1. Si(100)-(2×1) with two Cl atoms per dimer, one at each end, O atom (in C3H6O2; bonded to C, and to Si of the surface) of reacted EtCOOH (inserted into a surface Si-Si bond), θ = 0.85 nm⁻²: PBEsol ΔSCF on r2SCAN+rVV10 geometries (remark: other products may be lower) O 1s binding energy (referenced to the vacuum level of the adsorbate-free surface, calibrated to one measured line) 537.22 eV
2. α-quartz O₂Si (P3₂21), Sᵢ, in the lowest-lying minimum on its diffusion path: r2SCAN meta-GGA (remark: a rival form or path lies close; not checked against measurements) lowest principal value of the force dipole tensor at defect charge q = 0 (positive when it dilates the crystal) 2.8 eV, intermediate eigenvalue of the elastic dipole tensor in charge state 0 (positive for lattice expansion) 5.4 eV, highest principal component of the elastic dipole tensor, P_max (charge state 0, positive for expansion of the host) 19.8 eV
3. the gas-phase dissociative ionization e⁻ + PMe → P + CH3⁺ + 2 e⁻: CCSD(T)//ωB97X-D3(BJ) (remark: not checked against measurements) 0 K thermochemical threshold energy 12.42 eV
4. dissociative electron attachment to gas-phase IrF₅ yielding F⁻ and IrF₄: B2GP-PLYP-D3(BJ)//ωB97X-D3(BJ) (remark: not checked against measurements; includes a large, rough spin-orbit shift) 0 K thermochemical threshold energy -1.43 eV
5. bare amorphous InGaZnO4, surface Ga atom (bonded to 3 O, and to Cl of the adsorbate; 1.9 Å below the adsorbate-free surface's top heavy atom) beside reacted SiH2Cl2 (split into ClH2Si (on O and Zn) and Cl (on Ga)), coverage 0.86 per nm²: HSE06 ΔSCF on r2SCAN+rVV10 geometries (remark: its lab check passed, but had no case like this; one small patch, and a learned potential made the glass; its calibration, in a metal, may not carry over; other products may be lower) Ga 2p3/2 binding energy (referenced to the vacuum level of the adsorbate-free surface, calibrated to one measured line) 1123.45 eV
6. amorphous In-Ga-Zn-O (In:Ga:Zn = 2:3:1), O atom (neighbours Ga at 1.90 Å (which has 4 O), Ga at 1.93 Å (5 O), Ga at 1.94 Å (5 O), Ga at 2.31 Å (4 O); 2.61 Å from the defect) at interstitial H (charge -1; as H on metal; nearest metals Ga at 1.6 Å, Zn at 1.7 Å, Ga at 2.5 Å, Ga at 3.0 Å and In at 3.0 Å): LAK ΔSCF on r2SCAN geometries (remark: not checked against measurements; a learned potential made the glass; usually not the lowest form at this charge; includes a lasting rearrangement of the glass; without the cell's charged background, about 0.2 eV higher per unit of positive charge) ΔBE(O 1s) relative to the O mean in the defect-free film 0.19 eV
7. As_2O≡Ga• defect near the interface of Al₂O₃ on cation-ended In₀.₅Ga₀.₅As(001), 0.5 Å into the In0.5Ga0.5As from interface 2, the lower cation-terminated (001) face of In0.5Ga0.5As against Al2O3, total charge 0, reaction: Ga-H + H′2 → Ga-H′ + HH′: RPBE (remark: one path at one site in one model; the reactants have a lower arrangement; not checked against measurements) initial-state energy relative to the isolated neutral passivated site and gas-phase H₂ 0.78 eV
8. unsupported 4-cation-layer (001) slab cleaved from ferroelectric o-ZrO₂ (Pca21), c as the polar axis, each termination takes up 2 H₂O per cell of area 27 Å², terminations named for their as-cleaved polarity: r2SCAN+rVV10 (remark: not checked against measurements; the film left that phase as it relaxed, and what it became depends on the search) mean cation Bader charge QB in cation layer 1 from the positively polarised surface 2.70 e, mean cation Bader charge QB in cation layer 2 from the positively polarised surface 2.68 e, mean cation Bader charge QB in cation layer 3 from the positively polarised surface 2.68 e, mean cation Bader charge QB in cation layer 4 from the positively polarised surface 2.70 e
9. sigma 9 asymmetric [11̄0] tilt boundary between the (111) and (1̄1̄5) faces of two fcc Au grains: r2SCAN + Landauer transport (remark: this method missed its lab check) specific resistance 0.246 fΩ m², 1 − T̄ for electrons incident from the (111) grain (T̄ = mean transmission probability) 15.9 %, 1 − T̄ for electrons incident from the (1̄1̄5) grain (T̄ = mean transmission probability) 19.1 %, Landauer conductance per unit area 0.7112 ×10¹⁵ S/m²
10. gas-phase negative ion formation via e⁻ + CF₃Cl → CF₂Cl⁻ + F: r2SCAN-D4//ωB97X-D3(BJ) (remark: not checked against measurements) 0 K thermochemical threshold energy 3.21 eV
11. gaseous Fe(CO), name: carbonyliron: ωB97M-V//ωB97X-D3(BJ) (remark: unsure, as CCSD(T) disagrees; a ground state's spin is unsure; the neutral has a lower form) ionization energy (adiabatic) 6.30 eV
12. TaF₅/C54-TiSi₂(001), clean surface, adsorbed as the whole molecule, 0.64 per square nanometre: r2SCAN+rVV10 (remark: the thin slab distorts; the surface is metastable, as it has a lower form; at best metastable, as a reacted form is lower in r2SCAN+rVV10) Bader charge on the adsorbate (net, positive for electron loss) -0.99 e, work function change upon adsorption 1.12 eV
13. the reaction Rh(acac)(CO)2* + O* → Rh(acac)(CO)* + CO2* on Rh(111), acac: acetylacetonate: harmonic transition-state theory on RPBE//rev-vdW-DF2 (remark: the saddle is only one stage's, and another may be higher; DFT didn't follow the whole path) common logarithm of the rate constant of the forward reaction in s⁻¹ per site, at 200 °C and unit coverages -1.0, common logarithm of the rate constant of the forward reaction in s⁻¹ per site, at 300 °C and unit coverages 1.5, common logarithm of the rate constant of the forward reaction in s⁻¹ per site, at 400 °C and unit coverages 3.2, log10(k_rev/s⁻¹) at 300 °C, per site at unit coverages 1.1
14. amorphous In-Zn-O with In:Zn = 1:1, O atom (neighbours Zn at 1.95 Å (which has 4 O), Zn at 1.97 Å (5 O), Zn at 2.16 Å (5 O), In at 2.17 Å (6 O)), pristine, quenched model 3, 1 eV broadening, energies calibrated against the measured ZnO peak: r2SCAN with half a core hole (remark: not checked against measurements; a learned potential made the glass) O K-edge absorption cross section at the 1st of 3 peaks 0.86 Mb, absolute height of the 2nd of 3 peaks in the oxygen K-edge absorption spectrum 0.89 Mb, photoabsorption cross-section σ at the 3rd of 3 O K-edge peaks 0.89 Mb
15. the gas-phase ion-pair formation e⁻ + SiF3(OtBu) → SiF2(OtBu)⁺ + F⁻ + e⁻: ωB97M-V//ωB97X-D3(BJ) (remark: not checked against measurements) 0 K thermochemical threshold energy 11.06 eV
16. amorphous Ta₂O₅ film surface with an areal OH density of 4.7/nm², reaction [C2H5O]* + HfCl4 → Cl* + [C2H5O]HfCl3 at a full inhibitor layer of ethanol (bound by EtOH + OH* → C2H5O* + H2O; 4.7 per nm²), 1.27 nm² supercell, gas pressure 10 Pa: transition-state theory on ωB97M-V//r2SCAN+rVV10 (remark: not checked against measurements; from a constrained structure, not a true saddle; one patch of a glass that a learned potential made; the products lie above the transition state; the slab has a lower form; the top may be a constrained point on the way into the layer; with estimated vibrations) Arrhenius activation energy of the surface reaction starting from the adsorbed state at 250 °C 0.11 eV, common logarithm of the forward reaction rate coefficient (per second, from the adsorbed state) at 250 °C 11.0, log10 of the reaction probability per impingement at T = 250 °C -1.8
17. Al(CH3CH(CH2)CH3)2 adsorbed on Al-terminated θ-CuAl2(001): rev-vdW-DF2 nearest-neighbor distance from adsorbate Al to surface Al 2.66 Å, adsorbate Al–C bond length 2.01 Å, max. C-C bond length (adsorbate) 1.54 Å
18. amorphous In-Ga-O with In:Ga = 1:1, In atom (bonded to 4 O; to 5 O without the defect; 3.89 Å from the defect) at an O vacancy holding one H (charge -1; as H on metal; the missing O was bonded to 1 In and 2 Ga; nearest metals In at 1.5 Å, Ga at 1.7 Å, Ga at 2.7 Å, Ga at 3.5 Å and In at 3.7 Å): r2SCAN meta-GGA (remark: such values missed their lab check, which had only other elements; a learned potential made the glass; metals trap two of the electrons, and in HSE06 such forms are almost never as stable as charge +1) QCC C_Q for In-115 267 MHz, electric-field-gradient (EFG) asymmetry η 0.41
19. Al-terminated Al₃Ti(110) slab with Cl substituted at one Al site 5.4 Å below the surface: BEEF-vdW on rescaled rev-vdW-DF2 geometries (remark: the same calculation in rev-vdW-DF2 missed its lab check on pure metals) substitution energy ΔE_sub (Cl source: HCl gas minus 0.5 H₂, Al sink: solid Al) 2.50 eV
20. In on Al's site near the interface of amorphous Al2O3 on amorphous InGaZnO4, 0.2 Å into the amorphous InGaZnO4 from interface 1, at a site bonded to 5 O: TASK (remark: one site in one model; one charge is only metastable; the same calculation in HSE06 missed its lab check) thermodynamic transition level ε(+1/0) relative to the valence band maximum of amorphous InGaZnO₄ -0.01 eV
21. rhombohedral Rh₃S₂Tl₂ (R3̄m), geometry optimized at the r²SCAN level: LAK + Boltzmann transport with a constant relaxation time (remark: the same calculation in r2SCAN missed its lab check on Hall coefficients for a constant mean free path) ordinary Hall effect (OHE) coefficient in a weak a-axis magnetic field at 295 K (negative for electrons) 3.35 ×10⁻¹⁰ m³/C, ordinary weak-field Hall coefficient at 295 K with the field along the c axis (negative for electron-like carriers) 10.2 ×10⁻¹⁰ m³/C, direction-averaged initial slope dρ_H/dB of the ordinary Hall resistivity at 295 K (negative if electron-like) 5.65 ×10⁻¹⁰ m³/C
22. saturated AlN(101̄0) with one Al–NH₂ bond per topmost Al and one N–H bond per topmost N, band of the antisymmetric C-H stretch of CH3 bonded to N (the higher in wavenumber of 2 such; 2 modes per cell) at the reacting site after the step N-H* + Hf(NEtMe)4 → N-Hf(NEtMe)3* + HNEtMe, cell area 0.9 nm²: r2SCAN+rVV10 (remark: noisy force constants; the product may have lower forms) harmonic band position averaged over modes with intensities as weights 3065 1/cm, Morse estimate of the anharmonic vibrational wave number 2931 1/cm, harmonic frequency of the deuterated isotopologue (D replacing H) 2265 1/cm
23. tetragonal AgLi₂Sn₂ (I4₁/amd), geometry optimized at the r²SCAN level: HSE06 + Boltzmann transport with a constant relaxation time (remark: the same calculation in r2SCAN missed its lab check on Hall coefficients for a constant mean free path) ordinary Hall effect (OHE) coefficient in a weak a-axis magnetic field at 295 K (negative for electrons) 4.77 ×10⁻¹⁰ m³/C, ordinary weak-field Hall coefficient at 295 K with the field along the c axis (negative for electron-like carriers) 3.22 ×10⁻¹⁰ m³/C, direction-averaged initial slope dρ_H/dB of the ordinary Hall resistivity at 295 K (negative if electron-like) 4.25 ×10⁻¹⁰ m³/C
24. Hf₀.₅Zr₀.₅O₂ (polar orthorhombic Pca2₁) doped with Gd on 12.5% of the cation sublattice and charge-balanced by vacancies on 3.12% of O sites, (001) film, -2% biaxial strain, one Hf₁₄Zr₁₄Gd₄O₆₂ SQS: DFT-LDA (remark: not checked against measurements) lattice constant a 5.102 Å, cell parameter b 4.943 Å, c 5.163 Å